* Sb4Se3Te3 [No. 6], P(Te) (site 1 of 3), 1-in-12 replacement: PBE+D3(BJ) (remark: doubtful) substitution energy 0.80 eV
* In3GaBr3 [No. 221], Sn(Ga), 1-in-4 replacement: LDA substitution energy -0.62 eV
* zinc-blende GaP [F-43m], Se substituting for P, 1 in 16: LDA substitution energy 0.78 eV
* Ta2NbN3 [No. 38], O(N) (next to 2 Nb and 4 Ta), 1-in-15 replacement: r2SCAN substitution energy -0.72 eV
* alpha-silver aluminate, Sc(Al), 1-in-7 replacement: r2SCAN substitution energy -0.62 eV
* SnGe3SSe3 [Pm], Ga substituting for Ge (next to 1 S and 2 Se), 1 in 12: rev-vdW-DF2 (remark: doubtful: it includes the strain energy of another functional's geometry) substitution energy 0.32 eV
* CuPt-type InGaAs2, P(As) (next to 1 Ga and 3 In), 1-in-14 replacement: PBEsol substitution energy -0.12 eV
* TiMoSi2 [No. 25], Ge(Si) (next to 2 Mo, 6 Si and 4 Ti), 1-in-16 replacement: PBEsol (remark: doubtful: it includes the strain energy of another functional's geometry) substitution energy 0.37 eV